First-principles data

[r²SCAN+rVV10] (2×1)-reconstructed Si(100) surface with each dimer atom capped by a single Cl, etch step (*O)2(*SiCl)SiCl + Cl2(g) → (*O)2SiCl2 + *SiCl2 (Cl2 breaking the Si-Si dimer bond; O inserted in two of its back bonds), 1.18 nm² supercell: Si-Cl distance at the transition state (a bond that the reaction forms, shorter of two) = 2.80 Å, Si-Cl distance at the transition state (a bond that the reaction forms, longer of two) = 4.28 Å, Cl-Cl distance at the transition state (a bond that the reaction breaks) = 2.12 Å, Si-Si distance at the transition state (a bond that the reaction breaks) = 2.62 Å